Computed values

formula	symmetry	system	theory	remark	ionisation energy [eV]	lab value
GaAlAs2	-	slab model of the (11-20) surface, around 10 Å thick, {110} surface in the parent cubic setting, substitutional P on the outermost As sites	PBE0@PBE	-	6.02	-
Ag2ClBr(11-20) surface	#166	film 6.1 angstroms in thickness	GGA-PBE	-	5.56	-
PbS (lead sulfide)	-	slab model of the (001) surface, ≈12-Å-thick layer	r2SCAN+rVV10	-	4.45	-
LiNbO3 (lithium niobate)	-	slab model of the (0001) surface, about 9 Å thick, with hydrogen in place of the outermost lithium	HSE06@PBE	-	9.05	-
Mo2NbReS8	-	nanosheet	LDA	-	6.12	-
AlCl3 (aluminum chloride)	-	nanosheet, with +1% equibiaxial strain applied in the sheet plane	PBEsol+D3(BJ)	-	7.93	-
wurtzite AlN	P63mc	(10-10) surface, 13.5 Å film	PBE0@PBE	-	6.96	AlN (P63mc): ionisation energy = 9.5 eV (air-exposed epitaxial film, unchanged after sputter and anneal, synchrotron ARUPS)
In3GaN4	R3m	(11-20) surface, 5.2 Å film	GGA-PBEsol	-	5.13	-
Cd2ZnS2Se(010) surface	#44	film 18.2 angstroms in thickness	GGA-PBEsol	-	5.72	-
Ga2SeS	#156	nanosheet, layer count 4	HSE06@PBE	doubtful	6.26	-
Ga3Al2P5	R3m	(11-20) surface, 5.8 Å film	r2SCAN+D3(BJ)	-	5.78	-
Ga3P2As	Imm2	(010) surface, 17.8 Å film	RPBE	-	5.06	-
InGaP2(11-20) surface	#156	film 6.0 angstroms in thickness	r²SCAN	-	5.74	-
CdO	F-43m	(110) surface, 9.0 Å film	rSCAN	-	5.88	-
KNaTe(001) surface	#62	film 4.7 angstroms in thickness	BLYP	-	2.57	-
CdZnSe2(11-20) surface	#156	film 4.2 angstroms in thickness	GGA-PBEsol	-	6.04	-